Simulation summary

cubic GaAs, Be–As defect pair (BeGa–AsGa), charge 0, spin 1/2, about Cs symmetry, nucleus: As with 3 Ga at 2.46 to 2.47 Å and 1 As at 2.58 Å, with the most spin | PBEsol on HSE06 geometries (remark: the isotropic part lacks core polarization; in a test radical the isotropic part was over 25% off the all-electron value) | ⁷⁵As isotropic hyperfine coupling constant a_iso 203 MHz | ⁷⁵As anisotropic hyperfine constant b (A∥ = a + 2b) 54.4 MHz
wet chemical oxidation of the Si-Si bond in silicon (cluster model SiF₃-SiH₂F) by aqueous HO₂⁻, 3 extra explicit H2O, [etchant] = 1 M, multistep oxidation pathway | ωB97M-V/SMD//B3LYP-D4 (remark: this method missed its lab check) | largest free energy barrier at 25 °C measured from the reactants or any preceding minimum 47.1 kJ/mol | log10 of the Eyring rate constant per bond (s⁻¹) at 25 °C and 1 M etchant 4.5
non-crystalline In-Ga oxide of metal composition In:Ga = 2:1, O atom (bonded to 3 In and 1 Ga at 2.06 to 2.24 Å), melt-quench model no. 4, without defects | DFT (r2SCAN) (remark: such values missed their lab check; a learned potential made the glass) | electric quadrupole coupling constant C_Q of the O-17 nucleus -1.88 MHz | asymmetry parameter of the nuclear quadrupole interaction 0.43
non-crystalline Ga-Zn oxide of metal composition Ga:Zn = 1:5, O atom (neighbours Ga at 1.85 Å (which has 4 O), Zn at 1.91 Å (3 O), Zn at 1.99 Å (4 O); 3.46 Å from the defect) at an O vacancy holding one H (charge 0; as H on metal; the missing O was bonded to 4 Zn; nearest metals Zn at 1.9 Å, Zn at 1.9 Å, Zn at 2.2 Å, Zn at 2.7 Å and Zn at 2.9 Å) | DFT (r2SCAN) (remark: not checked against measurements; a learned potential made the glass; it may ionize in a larger cell; this form is never the stable one in HSE06) | ¹⁷O Fermi contact term -82.0 MHz | principal ¹⁷O HFCC (smallest in magnitude) -68.0 MHz | principal value of A(¹⁷O) with the second-largest magnitude -68.0 MHz | largest-magnitude principal value of the ¹⁷O hyperfine tensor -111 MHz